DFT results

## CuFeVO5 (space group P-1, #2)
r2SCAN results
cell volume per atom: 12.2 Å^3/atom